Simulation summary

At the r2SCAN level, intermetallic Li7Sn3 (space group P2_1/m, monoclinic) shows an occupation n_5s per Sn atom of 1.5, a Sn 5s-band center vs. EF (occupied states) of -7.32 eV, an occupation n_5p per Sn atom of 3.7 and a Sn 5p-band center vs. EF (occupied states) of -2.09 eV.
According to r2SCAN, the scandium rhodium arsenide ScRh3As2 (space group C2/m, monoclinic) has an occupation n_4p per As atom of 3.5 and an As 4p-band center vs. EF (occupied states) of -4.94 eV.
According to r2SCAN+rVV10, C4H2F2N2O3 (space group P2_12_12_1, orthorhombic) has an occupation n_2p per N atom of 3.9, a nitrogen 2p band centre (filled states only, valence band top at zero) of -5.98 eV, an occupation n_2p per F atom of 5.2 and a fluorine 2p band centre (filled states only, valence band top at zero) of -5.13 eV.
According to r2SCAN+rVV10, AlP3N3HBr4Cl6 (space group P-1) has an occupation n_3p per Al atom of 1.0, an aluminum 3p band centre (filled states only, valence band top at zero) of -2.05 eV, an occupation n_3p per P atom of 1.5, a phosphorus 3p band centre (filled states only, valence band top at zero) of -6.84 eV, an occupation n_2p per N atom of 4.3 and a nitrogen 2p band centre (filled states only, valence band top at zero) of -4.47 eV.
At the r2SCAN level, intermetallic VPd6Bi (space group P4/mmm, tetragonal) shows an occupation n_6p per Bi atom of 3.0 and a Bi 6p-band center vs. EF (occupied states) of -4.59 eV.
At the r2SCAN level, KHfON (space group Pca2_1, orthorhombic) shows an occupation n_2p per N atom of 4.2 and a nitrogen 2p band centre (filled states only, valence band top at zero) of -1.70 eV.
According to r2SCAN, intermetallic V4Cr3Pt (space group P4/mmm, tetragonal) has an occupation n_3d per V atom of 3.9, a V 3d-band center vs. EF (occupied states) of -1.90 eV, an occupation n_3d per Cr atom of 5.2, a Cr 3d-band center vs. EF (occupied states) of -1.91 eV, an occupation n_5d per Pt atom of 8.8 and a Pt 5d-band center vs. EF (occupied states) of -5.01 eV.
At the r2SCAN+U level, Ca3FeAlSi3O12 (space group Ia-3) shows an occupation n_2p per O atom of 5.2 and an oxygen 2p band centre (filled states only, valence band top at zero) of -2.46 eV.
At the r2SCAN level, the tantalum rhodium aluminum carbide Ta3RhAl2C (space group Fd-3m, cubic) shows an occupation n_5d per Ta atom of 3.9, a Ta 5d-band center vs. EF (occupied states) of -3.03 eV, an occupation n_4d per Rh atom of 8.4, a Rh 4d-band center vs. EF (occupied states) of -3.32 eV, an occupation n_3p per Al atom of 2.4 and an Al 3p-band center vs. EF (occupied states) of -3.57 eV.
At the r2SCAN+U level, Al2PuCmO6 (space group Cm) shows a Cm 6d PDOS per atom integrated over occupied states of 1.1, a centroid of the occupied Cm 6d PDOS (VBM set to zero) of -5.10 eV, a Cm 5f PDOS per atom integrated over occupied states of 7.1, a centroid of the occupied Cm 5f PDOS (VBM set to zero) of -2.84 eV, an occupation n_2p per O atom of 5.0 and an oxygen 2p band centre (filled states only, valence band top at zero) of -4.69 eV.
At the r2SCAN+U level, Mg30NiCoO32 (space group P4/mmm) shows an occupation n_3d per Ni atom of 8.2, a nickel 3d band centre (filled states only, valence band top at zero) of -2.76 eV, an occupation n_3d per Co atom of 7.2, a cobalt 3d band centre (filled states only, valence band top at zero) of -2.31 eV, an occupation n_2p per O atom of 5.5 and an oxygen 2p band centre (filled states only, valence band top at zero) of -2.57 eV.
At the r2SCAN level, intermetallic Sr2Zn3InGa4 (space group P-4m2, tetragonal) shows an occupation n_4s per Ga atom of 1.4, a Ga 4s-band center vs. EF (occupied states) of -6.17 eV, an occupation n_4p per Ga atom of 2.9 and a Ga 4p-band center vs. EF (occupied states) of -2.53 eV.
At the r2SCAN level, PbZnP2O7 (space group P2_1/c, monoclinic) shows an occupation n_6s per Pb atom of 1.9, a lead 6s band centre (filled states only, valence band top at zero) of -4.77 eV, an occupation n_6p per Pb atom of 0.8, a lead 6p band centre (filled states only, valence band top at zero) of -3.75 eV, an occupation n_3d per Zn atom of 10 and a zinc 3d band centre (filled states only, valence band top at zero) of -4.12 eV.
At the r2SCAN+rVV10 level, Cs2Hg3I8·H2O (space group Cm, monoclinic) shows an occupation n_1s per H atom of 0.4, a hydrogen 1s band centre (filled states only, valence band top at zero) of -7.52 eV, an occupation n_5p per I atom of 5.5 and an iodine 5p band centre (filled states only, valence band top at zero) of -1.27 eV.
At the r2SCAN+rVV10 level, Li3TaSeS3 (space group R3m) shows an occupation n_5d per Ta atom of 3.8, an occupation n_4p per Se atom of 4.7, a selenium 4p band centre (filled states only, valence band top at zero) of -0.97 eV, an occupation n_3p per S atom of 4.8 and a sulfur 3p band centre (filled states only, valence band top at zero) of -1.53 eV.
According to r2SCAN, the dysprosium rhodium germanide Dy4Rh7Ge6 (space group Im-3m, cubic) has an occupation n_5d per Dy atom of 2.1, a Dy 5d-band center vs. EF (occupied states) of -3.09 eV, an occupation n_4d per Rh atom of 8.3, a Rh 4d-band center vs. EF (occupied states) of -2.69 eV, an occupation n_4s per Ge atom of 1.3 and a Ge 4s-band center vs. EF (occupied states) of -9.11 eV.